DFT results

Compound  Case  Method  Remark  Nd dopant solution energy vs. hexagonal Nd2O3 taken in and monoclinic HfO2 expelled [eV per Nd]  Change in vacuum-level offset upon doping (face nearer the dopants minus far face) [eV]
M-phase (P21/c) HfO2 (-111) film with 6 layers of metal ions and vacuum on both sides  Nd-doped in the first subsurface cation layer, 2 Nd on Hf sites and 1 oxygen vacancy per 44 Å², unpassivated  r2SCAN+rVV10  not checked against measurements; includes a move of the O vacancy to the surface  0.520  -0.10